DFT results

| Crystal | Case | Theory | Remark | gas-phase electronic component of the free-energy barrier at 25 °C [kJ/mol] | Implicit solvation contribution to the free energy barrier at 25 °C [kJ/mol] | ΔZPE term of the free-energy barrier ΔG‡ at 25 °C [kJ/mol] | Thermal enthalpy contribution to ΔG‡ at 25 °C [kJ/mol] | Entropic contribution (−TΔS‡) to the Gibbs free energy of activation at 25 °C [kJ/mol] |
|---|---|---|---|---|---|---|---|---|
| aqueous cleavage of the Si-O bond of Si(OH)2-O in the ring Si(OH)2O(SiH2O) (a cluster model of strained SiO2) by acid hydrolysis with H3O⁺ | 3 extra explicit H2O, [etchant] = 1 M, associative pathway | ωB97M-V/SMD//B3LYP-D4 | this method missed its lab check; probably too high, as the hydronium must stay beside the bond | -38.8 | 20.0 | 8.1 | -6.8 | 67.2 |
| wet chemical oxidation of the Si-Si bond of Si(SiH3)F2-SiH3 (Si cluster model) with aqueous H2O2 | 3 extra explicit H2O, [etchant] = 1 M, multistep oxidation pathway | ωB97M-V/SMD//B3LYP-D4 | this method missed its lab check | -27.8 | 32.8 | 2.6 | -2.6 | 59.1 |